Calculated properties

According to HISS, ZnSnSb2 in I-42d has a calculated E_g of 0.91 eV. As measured, it has a band gap of 0.4 eV (chalcopyrite, 298 K).
According to HSE, CaCu2Sn2 in C2/m, no. 12 has a calculated E_g of 0.00 eV.
At the r2SCANh level, CdZn3S2Te2 in R3m shows a calculated E_g of 0.80 eV.
According to DD-RSH-CAM, GeH3BCl5PPb in P21/m, no. 11 (at 1 GPa) has a calculated E_g of 3.30 eV.
At the HSE level, Hf3WSi2C6 in P3m1 shows a calculated E_g of 0.00 eV.
According to r²SCAN, Ba3IrO6 in C2/m, no. 12 ((010) biaxial strain, ε = +2.4%) has a calculated E_g of 0.55 eV.
At the GGA-PBEsol level, K2ZnGeSe4 in P4/nbm, no. 125 (lattice fixed to that of Rb2ZnGeSe4) shows a calculated E_g of 1.31 eV.
According to MN15-L, La4BiTe3 in Cmmm, no. 65 has a calculated E_g of 0.00 eV.
At the rev-vdW-DF2 level, NbMo2Se4Te2 in P3m1, no. 156 shows a calculated E_g of 0.00 eV.
According to SCAN, Mg3AuAg2 in P4/mmm, no. 123 has a calculated E_g of 0.00 eV.
According to HSE, Li2NiO2 in P-3m1, no. 164 (uud state) has a calculated E_g of 4.94 eV.
According to rev-vdW-DF2, Mo2ZrSnS8 in P2/m has a calculated E_g of 0.00 eV.